Simulation summary

## cubic La2Zr2O7 (Fd-3m), neutral V_Zr, Zr-rich
DFT (r2SCAN) results
defect formation energy (no ionic relaxation): 18.88 eV
ΔM_tot: 2 μ_B

## hexagonal CrNb4S8 (P6_3/mmc), neutral V_Cr, Cr-rich
DFT (r2SCAN) results
defect formation energy (no ionic relaxation): 2.65 eV
ΔM_tot: 3.4 μ_B

## rhombohedral Ba2CaB6O12 (R-3), neutral V_B, B-rich
DFT (r2SCAN) results
defect formation energy (no ionic relaxation): 10.95 eV
ΔM_tot: 1 μ_B

## hexagonal LaGaBi2 (P6/mmm), neutral V_Ga, Ga-rich
r2SCAN+rVV10 results
defect formation energy (no ionic relaxation): 1.21 eV

## hexagonal MnFe3 (P6_3/mmc), neutral V_Mn, site 2c at 1/3 2/3 0.25, Mn-rich
DFT (r2SCAN) results
defect formation energy (no ionic relaxation): 1.86 eV
ΔM_tot: 6.7 μ_B

## α-V2O5, neutral v_V, V-rich
r2SCAN+rVV10 results
defect formation energy (no ionic relaxation): 16.37 eV
ΔM_tot: 1 μ_B

## ScZn2Sn (P4/mmm), neutral Sc vacancy, Sc-rich
DFT (r2SCAN) results
defect formation energy (no ionic relaxation): 2.69 eV
ΔM_tot: 0.0 μ_B

## CaLaPtGe2 (C2/m), neutral Ca vacancy, Ca-rich
DFT (r2SCAN) results
defect formation energy (no ionic relaxation): 3.37 eV
ΔM_tot: 0.0 μ_B

## rock-salt CrN (Fm-3m), neutral Cr vacancy, Cr-rich
DFT (r2SCAN) results
defect formation energy (no ionic relaxation): 4.91 eV

## ZnGeO3 ilmenite, neutral V_Zn, Zn-rich
DFT (r2SCAN) results
defect formation energy (no ionic relaxation): 7.29 eV
ΔM_tot: 1.9 μ_B

## tetragonal CaNi2As2 (I4/mmm), neutral V_Ca, Ca-rich
DFT (r2SCAN) results
defect formation energy (no ionic relaxation): 3.29 eV
ΔM_tot: 0.0 μ_B

## tetragonal MnSn2 (I4/mcm), neutral V_Sn, Sn-rich
DFT (r2SCAN) results
defect formation energy (no ionic relaxation): 1.07 eV
ΔM_tot: 0.0 μ_B